Calculated properties

* CrTiCN (space group Cm), -2.4% biaxial strain in the (001) plane: MACE-MPA-0 (machine-learned potential) energy relative to the unstrained structure 13.47 meV per atom, average in-plane stress (σ$_{xx}$ + σ$_{yy}$)/2 (tensile > 0) -10.88 GPa
* Mo$_3$SSe$_3$Te$_2$, atomically thin sheet: DFT (PBEsol) calculated energy gap 1.43 eV
* rhombohedral TiVC$_2$ (space group R$\bar{3}$m): DFT (PBE) V/N 9.6 Å³ per atom
* rhombohedral In$_3$Al$_4$P$_3$As$_4$ (space group R3m): DFT (PBEsol) directional harmonic mean hole mass ⟨1/m$_h$*⟩⁻¹ 0.228 m_0
* tetragonal Pb$_5$STe$_4$ (space group I4/mmm), P = 0.5 GPa: SCAN calculated energy gap 0.59 eV
* GaAl4P5 (space group Cm): PBE0@PBE calculated energy gap 2.89 eV
* MoVS4 (space group P-6m2): DFT (PBE) magnetic moment per atom 0.13 μB/atom
* orthorhombic germanium selenide: DFT-LDA shear modulus (VRH average) 25.32 GPa, isotropic Young's modulus in the Voigt–Reuss–Hill (VRH) scheme 63.88 GPa, Poisson's ratio (Voigt–Reuss–Hill average) 0.261
* In2Si2O7 (space group C2/m), +3% biaxial strain in the (100) plane: DFT-LDA calculated energy gap 2.75 eV
* rhombohedral Ru$_4$Ge$_3$Pb (space group R3): r2SCAN meta-GGA (remark: doubtful: it includes the strain energy of another functional's geometry) formation energy -0.02 eV per atom
* orthorhombic sodium ferrate (space group Cmcm), -1.6% biaxial strain parallel to (001): PET-OMat-S (machine-learned potential) energy relative to the unstrained structure 1.615 meV per atom, average in-plane stress (σ$_{xx}$ + σ$_{yy}$)/2 (tensile > 0) -1.119 GPa
* W3VS8 (space group Imm2), +1% uniaxial strain along [100]: DFT-LDA V/N 16.7 Å³ per atom